First-principles data

compound	symmetry	functional	remark	result
HfZr2TiO8	I-4, No. 82	MACE-MPA-0+D3(BJ) (machine-learned potential)	-	ΔEf -3.53 eV/atom
CoNiRuAl	I-4m2	DFT-PBEsol	-	Drude plasma frequency for light polarized along c 4.051 eV; ρ × λ (directional average) 7.870 10⁻¹⁶ Ω m²; basal-plane ρλ 7.197 10⁻¹⁶ Ω m²; ρλ product along [001] 9.677 10⁻¹⁶ Ω m²
K4AgAuBiSb	Cm, No. 8	SevenNet-0 (machine-learned potential)	-	bulk modulus B0 14 GPa
Li2MnO2	Immm, No. 71	DFT (r2SCAN)	not the ground state; doubtful: the run may have ended in a false, metastable or unconverged electronic or spin state	theoretical density 3.424 g/cc; mean NN distance 1.947 Å; unit-cell parameter a 2.809 Å; lattice constant b 3.893 Å; length of lattice vector c 8.942 Å; mean distance between the manganese site and the 4 closest atoms 1.916 Å